Calculated properties

| Crystal | Symmetry | System | Functional | Remark | Result |
|---|---|---|---|---|---|
| rhombohedral CaZnPt3O8 | R3m, rhombohedral | - | PBE | - | D_calc 8.150 g/cm3; mean nearest-neighbour distance 2.066 Å; lattice parameter a 6.207 Å; cell length c 15.00 Å; mean Zn-site bond distance (CN = 6) 2.256 Å |
| CdBr2 | - | sheet, +1.5% biaxial strain in its plane | PET-OMat-S (machine-learned potential) | - | softest optical mode frequency at q = 0 (negative if unstable) 68.31 1/cm |
| hexagonal GaAl2N3 | P63mc, hexagonal | sheared by +1.8% between the [1-100] and [0001] axes | PBE+D4 | - | hole effective mass (harmonic mean over directions) 0.792 m₀ |
| Re4Se5Te3 | P3m1 | on the lattice of W4Se5Te3 | PBE+D3(BJ) | doubtful | maximum local spin moment 0.426 Bohr magnetons |